First-principles data

## tetragonal Ag2Pd5Zr (I4/mmm, #139)
r²SCAN+D3(BJ) results
DOS near EF (about ±0.4 eV): 0.333 states/eV per atom

## orthorhombic MgS4SeZn4 (Imm2, #44)
MACE-MPA-0 (machine-learned potential) results
enthalpy of formation: -0.91 eV per atom

## tetragonal Cl5Cs2FIr (I4mm, #107), neutral Cl-site vacancy (site 1 of 2), 36-atom cell
PBEsol results
DOS near EF (about ±0.4 eV): 0.677 states/eV per atom
DOS spin polarization near EF: -28.51 %
net μ_spin per cell: 2.98 μB
largest on-site spin moment: 0.434 μB

## monoclinic BiInS (C2/m, #12)
rVV10 results
enthalpy of formation: -0.37 eV per atom

## monoclinic Ni3Si4Ti2 (P2_1/c, #14), Hf on the Ti site, 1 in 8
LDA results
DOS near EF (about ±0.4 eV): 0.465 states/eV per atom

## AuCa6Sb2, (10-10)-cut slab, about 14 Å thick (on the ordered crystal's own axes), with Ba for the outermost Ca
r²SCAN-L results
E_vac − EF: 1.89 eV

## hexagonal AgPt3 (P-6m2, #187), Mg on the Ag site, 1 in 9
r²SCAN results
cell length a: 2.760 Å
unit cell dimension c: 9.488 Å
mean dopant-site bond length (CN = 12): 2.792 Å
volume change per atom: -0.277 %

## tetragonal Br5Cs3Fe (I4/mcm, #140), Se on the Br site (next to 1 Fe), 1 in 20
PBEsol results
net μ_spin per cell: 17 μB
largest on-site spin moment: 3.440 μB

## tetragonal Co6FeGa4Mn (I4/mmm, #139)
PET-OMat-S (machine-learned potential) results
B0: 168 GPa

## monoclinic C3Hf2Nb2 (C2/m, #12), (001) face, 10.7 Å film
PET-OMat-S (machine-learned potential) results
surface energy: 1.94 J m⁻²

## Zr2PtGe (P21/m), (010) surface, 7.8 Å film
PBEsol results
surface energy: 1.92 J m⁻²

## orthorhombic Al3As3In2P2 (Imm2, #44), (100) face, 4.1 Å film
HSE06 results
ionization energy: 5.67 eV